crystal	system	theory	remark	κ<sub>L</sub> at 300 K with 1 × 10¹⁷ defects/cm³ [W/(m·K)]	κ<sub>ph</sub> (T = 300 K, n<sub>def</sub> = 1 × 10¹⁸ cm⁻³) [W/(m·K)]	lattice thermal conductivity at 300 K for a defect concentration of 1 × 10¹⁹ cm⁻³ [W/(m·K)]	k<sub>ph</sub> (300 K, defect conc. 1e20 cm⁻³) [W/(m·K)]	lattice thermal conductivity (LTC) with 1 × 10^21 defects/cm^3 at T = 300 K [W/(m·K)]
3C-silicon carbide	B in an interstitial position, q = +3, no scattering by free electrons or holes	PBEsol (partly with r2SCAN force constants) + T-matrix and Boltzmann transport	the same calculation in r2SCAN missed its lab check on dopants that give free carriers; the defect's scattering is probably a little low; may not be converged in the phonon mesh	482	478	444	326	189